Crystal & Functional & Remark & Solute segregation energy from the preferred site in bulk ruthenium (negative for binding) [eV] \\
\hline
silicon diffusion along the (11-21)[1-100] symmetric tilt grain boundary in hexagonal close-packed ruthenium & DFT (PBEsol) & the same calculation in r2SCAN missed its lab check & -0.77 \\